Simulation summary

| Crystal | Space group | Method | Result |
|---|---|---|---|
| monoclinic NaSrCd2GeBi | P2_1/m, no. 11 | r²SCAN+rVV10 | total magnetic moment per atom 0.00 Bohr magnetons per atom |
| monoclinic CrMnOF2 | P2_1, no. 4 | r²SCAN+U | volume 12.2 A^3/atom |
| triclinic WIn2O3 | P1, no. 1 | r2SCAN meta-GGA | volume 17.8 A^3/atom |
| orthorhombic Ag3V4Ba3 | Cmmm, no. 65 | r2SCAN meta-GGA | maximum local moment m_max 2.22 μB; volume magnetization μ0M 0.00 T; magnitude of the spin polarisation of the Fermi-level density of states 0.00 % |